Within optB88-vdW, hexagonal Ir10CuPd in P-6m2 is found to have a theoretical band gap of 0.00 eV.
Within PET-OMAD-S (machine-learned potential), tetragonal Ta4AlPb in I422 is found to have a lowest optical phonon at the zone centre (negative if imaginary) of 59.97 cm⁻¹.
CsCl-type PdAl (-1% [111] uniaxial strain) was studied in PBEsol, where its density of states within about 0.2 eV of the Fermi level equals 0.316 states/eV per atom, its mean Fermi velocity equals 10.41 10⁵ m/s, its energy relative to the unstrained cell equals 1.176 meV/atom and its uniaxial stress, positive in tension equals -2.490 GPa.
Within LDA, hexagonal Zr6GeSb2 in P-62c is found to have a density of states within about 0.4 eV of the Fermi level of 0.630 states/eV per atom.
Al5PSb4 in R3m (+1.5% biaxial strain in the (0001) plane) was studied in HSE12, where its theoretical band gap equals 1.10 eV.
Within Stillinger-Weber (force field), trigonal ordered HgSe0.8Te0.2 in P3m1 (-1.5% [0001] uniaxial strain) is found to have a volume of 29.0 Å³/atom.
Within rMS-RPBEl, tetragonal FePt2Ni in P4/mmm (-1.5% (001) biaxial strain) is found to have a volume of 13.2 Å³/atom.
orthorhombic MnAu5 in Pmmn (+1.2% (100) biaxial strain) was studied in SevenNet-0 (machine-learned potential), where its volume equals 17.5 Å³/atom.
rhombohedral Sc4AgCu2Zn in R-3m was studied in WC, where its density of states within about 0.2 eV of the Fermi level equals 0.774 states/eV per atom.
Within r²SCAN, Sr2Pt3LiSb4 in P-4m2 is found to have a formation energy of -0.88 eV/atom.
Within r²SCAN, IrTl2PO8 in Cmmm is found to have a density of states within about 0.4 eV of the Fermi level of 0.158 states/eV per atom, a spin polarisation near the Fermi level of 22.45 % and a largest spin moment on one atom of 0.870 μB.
Within r²SCAN, tetragonal MoNi2Si2 in I4/mmm is found to have a density of 7.279 g/cm³, a mean distance to the nearest neighbour of 2.328 Å, a lattice constant a of 3.453 Å, a lattice constant c of 10.31 Å and a mean distance from the Mo site to its 16 nearest neighbours of 2.903 Å.
Within PBEsol, monoclinic Ni2Pd8Ga in C2/m (ISPIN = 1) is found to have a volume of 13.8 Å³/atom.
Within PBEsol, TaNbN2 in Imm2 (-1% biaxial strain in the (001) plane) is found to have a longest distance from N to its first shell of neighbours of 2.257 Å and a strain normal to the (001) plane of 0.479 %.
CH7N7O4 in Pc (+3.6% biaxial strain in the (001) plane, other dimensions held) was studied in rVV10 (remark: doubtful), where its electron effective mass equals 6.75 m_e.
monoclinic Na6CrFeSi2C2O14 in Pm (+2.25% shear deformation between [010] and [100]) was studied in PBEsol (remark: not the ground state), where its largest spin moment on one atom equals 3.848 μB, its energy relative to the unstrained cell equals 0.579 meV/atom and its shear stress equals 0.715 GPa.
Within PBEsol, trigonal Nb6C5As in P-31m is found to have a formation energy of -0.37 eV/atom.
monoclinic Be2ZnCd5S8 in C2 was studied in MACE-MPA-0 (machine-learned potential), where its volume equals 21.8 Å³/atom.
rhombohedral BaLa2SnO6 in R-3 was studied in GW (G₀W₀@HSE06), where its theoretical band gap equals 5.48 eV.
trigonal ordered Sc4.5Al1.5N in P-3m1 (12 GPa) was studied in revTPSS, where its theoretical band gap equals 0.00 eV.
Within optPBE-vdW, V3MnGa2C2 in P-6m2 (remark: doubtful: it includes the strain energy of another functional's geometry) is found to have an energy relative to the P3m1 order of 0.425 meV/atom.
tetragonal V2Ni in I4/mmm was studied in HSE12s, where its volume equals 12.2 Å³/atom.
monoclinic CuSnO2 in C2/m was studied in rVV10, where its magnetic moment equals 0.00 μB/atom.
Within r²SCAN, triclinic CdPb5S2Se4 in P1 (remark: doubtful) is found to have a hole mass (harmonic mean over directions) of 0.190 m_e.